First-principles data

According to r2SCAN, Nb<sub>5</sub>N<sub>4</sub> (space group No. 166) has a net spin moment of 0.00 Bohr magnetons per atom.

According to r2SCAN+rVV10, HfWO5 (space group P21/c) has a net spin moment of 0.00 Bohr magnetons per atom.

According to r2SCAN+rVV10, AuCrSnTe5 (space group Pm) has a net spin moment of 0.00 Bohr magnetons per atom.

According to r2SCAN, TiWN<sub>3</sub> (space group No. 62) has a net spin moment of 0.00 Bohr magnetons per atom.

At the r2SCAN level, NaGaS<sub>2</sub> (space group No. 122) shows a net spin moment of 0.00 Bohr magnetons per atom.

At the r2SCAN+U level, Li2CoO2 (space group P42/nmc) shows a net spin moment of 0.00 Bohr magnetons per atom.

At the HSE06 level, Y2Os2O7 (space group Fd-3m) (remark: the magnetic order is undecided) shows a net spin moment of 0.00 Bohr magnetons per atom.

At the r2SCAN level, Sn<sub>4</sub>Si (space group No. 147) shows a net spin moment of 0.00 Bohr magnetons per atom.

At the r2SCAN level, Fe<sub>5</sub>N (space group No. 10) shows a net spin moment of 2.26 Bohr magnetons per atom.

At the r2SCAN level, TmCrGe (space group No. 63) (remark: 4f moments left out) shows a net spin moment of 0.00 Bohr magnetons per atom.

At the r2SCAN level, Sr3V2MoGe3 (space group P21/c) (remark: the magnetic order is undecided) shows a net spin moment of 0.14 Bohr magnetons per atom.

At the r2SCAN+rVV10 level, Al<sub>2</sub>NbVTe<sub>6</sub> (space group No. 156) (remark: the magnetic order is undecided) shows a net spin moment of 0.25 Bohr magnetons per atom.

According to r2SCAN, W<sub>20</sub>AlSi<sub>9</sub> (space group No. 97) has a net spin moment of 0.00 Bohr magnetons per atom.

According to r2SCAN+U, YNiNbO<sub>5</sub> (space group No. 2) (remark: the magnetic order is undecided) has a net spin moment of 0.12 Bohr magnetons per atom.

According to r2SCAN, orthorhombic chromium monoboride has a net spin moment of 0.00 Bohr magnetons per atom.

At the r2SCAN level, ScSn<sub>2</sub> (space group No. 141) shows a net spin moment of 0.00 Bohr magnetons per atom.

According to r2SCAN, Li2Y2FeS5 (space group I4/mmm) has a net spin moment of 0.00 Bohr magnetons per atom.

At the r2SCAN level, NdTb2O5 (space group R-3m) (remark: 4f moments left out) shows a net spin moment of 0.12 Bohr magnetons per atom.

At the r2SCAN+rVV10 level, Mg3Sc2Te6 (space group Cm) shows a net spin moment of 0.00 Bohr magnetons per atom.

At the r2SCAN level, AuSiNS (space group C2/c) shows a net spin moment of 0.00 Bohr magnetons per atom.

At the r2SCAN+rVV10 level, La2ZnNiS6 (space group P21/c) shows a net spin moment of 0.00 Bohr magnetons per atom.

At the r2SCAN level, V4MnNiIrSn (space group P-3m1) (remark: the magnetic order is undecided) shows a net spin moment of 0.00 Bohr magnetons per atom.

At the r2SCAN+rVV10 level, Cs<sub>9</sub>TaAs<sub>8</sub>I<sub>6</sub> (space group No. 75) shows a net spin moment of 0.00 Bohr magnetons per atom.

According to r2SCANh, Rh<sub>2</sub>WO<sub>6</sub> (space group No. 60) has a net spin moment of 0.00 Bohr magnetons per atom.